Computed values

Formula; Space group; Case; Theory; Remark; Substitution energy [eV]
BaAg2In2; Cmme; zirconium substituting for barium (Zr_Ba), 1 out of 6; PET-OMat-S (machine-learned potential); doubtful: the cell's symmetry or starting geometry may have kept it from a lower structure; 2.40
hexagonal Sb2Te; -; indium substituting for antimony (In_Sb) (site 2 of 3), 1 out of 24; MACE-MPA-0 (machine-learned potential); doubtful: it includes the strain energy of another functional's geometry; -0.39
Pt5Se8Te2; P-1; Sb substituting for Se (site 1 of 4), 1 in 16; rVV10; -; 0.03
Li2BeSiTe4; I-4; magnesium substituting for beryllium (Mg_Be), 1 out of 4; BEEF-vdW; -; -0.97